Computed values

Al11PdSr (space group C2/m); DFT-r2SCAN; Bader volume averaged over Sr sites: 18.2 Å³; Bader volume averaged over Pd sites: 27.7 Å³; Bader volume averaged over Al sites: 16.7 Å³
Zr3Se4 (space group Cmmm); DFT-r2SCAN; Bader volume averaged over Zr sites: 14.5 Å³; Bader volume averaged over Se sites: 28.3 Å³
UAs (space group R-3m); DFT-r2SCAN; Bader volume averaged over U sites: 22.6 Å³; Bader volume averaged over As sites: 28.8 Å³
RuRhLa2O8 (space group P-1); DFT-r2SCAN; Bader volume averaged over La sites: 18.6 Å³; Bader volume averaged over Rh sites: 10.2 Å³; Bader volume averaged over Ru sites: 10.0 Å³; Bader volume averaged over O sites: 14.0 Å³
Mo2Mg4O9 (space group C2/c); r2SCAN+U; Bader volume averaged over Mg sites: 4.7 Å³; Bader volume averaged over Mo sites: 9.5 Å³; Bader volume averaged over O sites: 13.5 Å³
Y5La3Se8 (space group R-3m); r2SCAN+rVV10; Bader volume averaged over La sites: 23.1 Å³; Bader volume averaged over Y sites: 16.3 Å³; Bader volume averaged over Se sites: 31.7 Å³
Sn3Nb2Hf3 (space group P63/mcm); DFT-r2SCAN; Bader volume averaged over Hf sites: 18.4 Å³; Bader volume averaged over Nb sites: 17.0 Å³; Bader volume averaged over Sn sites: 25.8 Å³
AlMgF5 (space group P212121); DFT-r2SCAN; Bader volume averaged over Mg sites: 4.6 Å³; Bader volume averaged over Al sites: 3.1 Å³; Bader volume averaged over F sites: 13.2 Å³
PuCu5Br12 (space group C2/m); r2SCAN+U+rVV10; Bader volume averaged over Cu sites: 12.5 Å³; Bader volume averaged over Pu sites: 19.1 Å³; Bader volume averaged over Br sites: 31.7 Å³
SnIn3Y2Te6 (space group C2/m); r2SCAN+rVV10; Bader volume averaged over Y sites: 16.7 Å³; Bader volume averaged over In sites: 26.8 Å³; Bader volume averaged over Sn sites: 25.9 Å³; Bader volume averaged over Te sites: 41.2 Å³
Ba2CaF8 (space group C2/m); DFT-r2SCAN; Bader volume averaged over Ba sites: 23.7 Å³; Bader volume averaged over Ca sites: 11.6 Å³; Bader volume averaged over F sites: 15.2 Å³
Zr5CuAl2 (space group Pbam); DFT-r2SCAN; Bader volume averaged over Zr sites: 18.6 Å³; Bader volume averaged over Cu sites: 19.8 Å³; Bader volume averaged over Al sites: 23.2 Å³
Rb2MoO6Se (space group Pnma); DFT-r2SCAN; Bader volume averaged over Rb sites: 25.3 Å³; Bader volume averaged over Mo sites: 9.2 Å³; Bader volume averaged over Se sites: 17.7 Å³; Bader volume averaged over O sites: 16.2 Å³
Sr6ScAl(BO3)6 (space group R-3); DFT-r2SCAN; Bader volume averaged over Sr sites: 16.1 Å³; Bader volume averaged over Sc sites: 8.4 Å³; Bader volume averaged over Al sites: 3.2 Å³; Bader volume averaged over B sites: 1.5 Å³; Bader volume averaged over O sites: 14.4 Å³
In3W2Ti4C3 (space group C2/c); DFT-r2SCAN; Bader volume averaged over Ti sites: 9.9 Å³; Bader volume averaged over W sites: 16.4 Å³; Bader volume averaged over In sites: 22.8 Å³; Bader volume averaged over C sites: 11.7 Å³
Sn2CuMgBa (space group I-4m2); DFT-r2SCAN; Bader volume averaged over Ba sites: 28.2 Å³; Bader volume averaged over Mg sites: 7.6 Å³; Bader volume averaged over Cu sites: 20.9 Å³; Bader volume averaged over Sn sites: 37.9 Å³